crystal  system  functional  remark  result
anatase TiO₂:Ta (I41/amd) with Ta_Ti on 3.12% of Ti sites, 9.1×10²⁰ cm⁻³  periodic array of neutral dopants, at the undoped r2SCAN lattice, no spin-orbit coupling  TASK on r2SCAN geometries  not checked against measurements  electron–dopant scattering potential (rms matrix element × cell volume) for states 0.66 Å⁻¹ apart and 0.12 eV from the band edge 6 eV Å³
cubic SrTiO₃ (Pm-3m) with a 6.25% Ge fraction on the Ti sublattice (1.0×10²¹ cm⁻³)  periodic array of neutral dopants, at the undoped r2SCAN lattice, no spin-orbit coupling  HSE06 on r2SCAN geometries  not checked against measurements  electron–dopant scattering potential (rms matrix element × cell volume) for states 0.80 Å⁻¹ apart and 0.09 eV from the band edge 85 eV Å³
Sb-substituted diamond (Fd-3m, Sb/(Sb+C) = 3.12%, Sb content 5.5×10²¹ cm⁻³)  periodic array of neutral dopants, at the undoped r2SCAN lattice, no spin-orbit coupling  DFT (r2SCAN)  not checked against measurements  electron–dopant scattering potential (rms matrix element × cell volume) for states 1.25 Å⁻¹ apart and 0.34 eV from the band edge 21 eV Å³
hafnium-doped α-Ga₂O₃ (R-3c), 6.25% Ga-site substitution, 2.6×10²¹ cm⁻³  periodic array of neutral dopants, at the undoped r2SCAN lattice, no spin-orbit coupling  LAK on r2SCAN geometries  not checked against measurements  electron–dopant scattering potential (rms matrix element × cell volume) for states 0.86 Å⁻¹ apart and 1.91 eV from the band edge 20 eV Å³
BAs (F-43m) with Te on 6.25% of the As sites (2.3×10²¹ cm⁻³)  periodic array of neutral dopants, at the undoped r2SCAN lattice, no spin-orbit coupling  LAK on r2SCAN geometries  not checked against measurements  electron–dopant scattering potential (rms matrix element × cell volume) for states 1.31 Å⁻¹ apart and 0.22 eV from the band edge 5 eV Å³
InGaZnO4 (R3m) with S on 1.56% of the O sites (7.7×10²⁰ cm⁻³)  crystal with Ga and Zn in separate layers, periodic array of neutral dopants, site beside 1 Ga and 3 Zn, at the undoped r2SCAN lattice, site symmetry 3m, no spin-orbit coupling  TASK on r2SCAN geometries  not checked against measurements; another form is close in energy, and other methods may prefer it  electron–dopant scattering potential (rms matrix element × cell volume) for states 0.60 Å⁻¹ apart and 1.09 eV from the band edge 21 eV Å³
Br-substituted R3m InGaZnO₄ (O-site fraction 1.56%, dopant density 7.7×10²⁰ cm⁻³)  crystal with Ga and Zn in separate layers, periodic array of neutral dopants, site beside 1 Ga and 3 Zn, at the undoped r2SCAN lattice, no spin-orbit coupling  DFT (r2SCAN)  not checked against measurements  electron–dopant scattering potential (rms matrix element × cell volume) for states 0.60 Å⁻¹ apart and 1.09 eV from the band edge 4 eV Å³
S-site-doped 2H-MoS₂ (P63/mmc) with an atomic ratio O/(S + O) of 2.08% (7.7×10²⁰ cm⁻³)  bulk layered crystal, periodic array of neutral dopants, at the undoped r2SCAN+rVV10 lattice, no spin-orbit coupling  r2SCAN on r2SCAN+rVV10 geometries  not checked against measurements  electron–dopant scattering potential (rms matrix element × cell volume) for states 1.32 Å⁻¹ apart and 0.00 eV from the band edge 40 eV Å³